Calculated properties

An O atom (bonded to H and C, and to Mo of the surface; donating an H bond to O) of intact adsorbed acetylacetone (enol) on bare Mo(110) (coverage 0.89 per nm²) was studied in r²SCAN on r²SCAN+rVV10 geometries, where its Bader charge of O (ground state) equals -1.20 e, its Bader charge of O (with the core hole, counting its charge) equals -0.79 e and its adsorbate's gain of Bader electrons with the core hole (which overstates the charge transfer) equals 0.66.
Within r²SCAN on r²SCAN+rVV10 geometries, a surface O atom (bonded to S of the adsorbate; accepting an H bond from O; 0.9 Å above the adsorbate-free surface's top heavy atom) beside reacted SOCl2 (split into ClO2S (with O from the slab, on Hf) and Cl (on Hf)) on amorphous HfO2 surface with OH at an areal density of 6.7 nm⁻² (coverage 0.84 × 10¹⁴ cm⁻²) (remark: one small patch, and a learned potential made the glass; other products may be lower) is found to have a Bader charge of O (ground state) of -1.29 e and a Bader charge of O (with the core hole, counting its charge) of -0.76 e.
Within r2SCAN meta-GGA, the Mg(Si)–V(O) pair in α-quartz silica (charge -2, atom: O with 1 Si at 1.55 Å and 1 Mg at 1.90 Å, 1.9 Å from the defect) (remark: the vacancy's electrons may be shared out unevenly) is found to have a Bader charge of O (ground state) of -1.59 e and a change in the Bader charge of O (from the perfect crystal) of 0.03 e.
Within r2SCAN meta-GGA, Sn on In's site next to a vacancy of In in InGaZnO4 in P2/m (Ga and Zn ordered in rows, charge -2, on the In site with 6 O at 2.15 to 2.21 Å and the In site with 6 O at 2.17 to 2.23 Å) is found to have a Bader charge of O (one atom 1.5 Å from the defect's centre) of -1.26 e, a Bader charge of O (one atom 1.6 Å from the defect's centre) of -1.29 e, a Bader charge of O (mean over 2 atoms 2.7 Å from the defect's centre) of -1.30 e, a Bader charge of In (mean over 2 atoms 2.8 Å from the defect's centre) of 1.94 e, a Bader charge of O (one atom 2.9 Å from the defect's centre) of -1.28 e and a Bader charge of O (one atom 3.0 Å from the defect's centre) of -1.28 e.